Simulation summary

At the rMS-RPBEl level, Sc8Te3Se in Amm2 (remark: doubtful: it includes the strain energy of another functional's geometry) shows an energy of mixing ΔE_mix (reference states: Sc2Te and Sc2Se, both in space group I4/mmm) of 12.32 meV atom⁻¹.

According to rMS-RPBEl, Sc8TeSe3 in Amm2 (remark: doubtful: it includes the strain energy of another functional's geometry) has an energy of mixing ΔE_mix (reference states: Sc2Te and Sc2Se, both in space group I4/mmm) of 13.59 meV atom⁻¹.